compound & symmetry & case & method & result \\
\hline
cubic AsCuNi & F-43m, #216 & - & r2SCAN & crystallographic density D$_{x}$ 7.831 g/cm^3; average distance from each atom to its closest neighbor 2.386 angstrom; lattice constant a 5.509 angstrom; average distance from the Cu site to its 4 nearest neighbors 2.386 angstrom \\
trigonal Na$_{2}$Sb$_{2}$Th & P-3m1, #164 & - & r2SCAN & lattice constant a 4.777 angstrom; cell parameter along the c axis 8.032 angstrom; crystallographic density D$_{x}$ 5.456 g/cm^3; average distance from each atom to its closest neighbor 3.106 angstrom \\
ilmenite-type zinc metasilicate & - & -1.5% axial strain in the [1-100] direction & r2SCANh & computed minimum vertical band gap 5.909 eV \\
hexagonal AlC$_{2}$Ta$_{3}$ & P6$_{3}$/mmc, #194 & external pressure of 8 GPa & PBEsol & lowest optical phonon frequency at Γ (imaginary shown as negative) 52.88 1/cm \\
tetragonal Ga$_{2}$LiRbS$_{4}$ & I-4, #82 & - & r2SCAN & computed band gap E$_{g}$ 2.95 eV \\
orthorhombic AlLaSe$_{2}$ & Pmn2$_{1}$, #31 & - & r2SCAN & directional harmonic mean hole mass ⟨1/m$_{h}$*⟩⁻¹ 0.453 mₑ \\
hexagonal InO$_{2}$Ti$_{4}$Zn & P-6m2, #187 & (10-10)-plane biaxial strain: +1.2% & PBEsol & computed band gap E$_{g}$ 0.00 eV \\
tetragonal Al$_{3}$As$_{2}$AuSe$_{2}$ & P-4m2, #115 & - & SevenNet-0 (machine-learned potential) & heat of formation -0.48 eV/atom \\